DFT results

Task: estimate the revTPSS result for a neutral vacant silicon site (site 1 of 11) in GeSi11 (space group No. 156) (48-atom cell, Si-rich growth conditions) (remark: doubtful: it includes the strain energy of another functional's geometry).
Answer: formation energy 2.69 eV

Task: estimate the PET-OMat-S (machine-learned potential) result for a neutral vacant lithium site (site 1 of 6) in Li7Sn2 (space group No. 65) (36-atom cell, Sn-rich growth conditions).
Answer: formation energy 0.28 eV

Task: estimate the DFT (PBEsol) result for a neutral vacant chlorine site in bismuth selenide chloride (space group No. 62) (24-atom supercell, referenced to the pure elements).
Answer: formation energy 2.46 eV

Q: What does PW91 give for neutral antisite titanium on the aluminum sublattice in TiRuIrAl (space group No. 99) (32-atom supercell, referenced to the pure elements) (remark: doubtful: it includes the strain energy of another functional's geometry)?
A: The formation energy is 0.65 eV.

Q: What does MACE-MPA-0+D3(BJ) (machine-learned potential) give for a neutral vacant aluminum site (site 1 of 2) in In3Al2P4As (space group No. 8) (30-atom supercell, referenced to the pure elements)?
A: The formation energy is 3.56 eV.

Task: estimate the MACE-MPA-0+D3(BJ) (machine-learned potential) result for a neutral Sr-on-Ba antisite in BaSrZrGeO6 (space group F-43m) (40-atom cell, from the pure elements).
Answer: formation energy -0.37 eV

Q: What does MACE-MPA-0 (machine-learned potential) give for the neutral hydrogen interstitial in Sn3SiC4 (space group No. 215) (32-atom supercell, referenced to the pure elements)?
A: The formation energy is 0.71 eV.

Task: estimate the DFT (PBEsol) result for a neutral Si-on-C antisite in SnSi3C4 (space group P-43m) (64-atom cell, from the pure elements) (remark: doubtful: it includes the strain energy of another functional's geometry).
Answer: formation energy 2.85 eV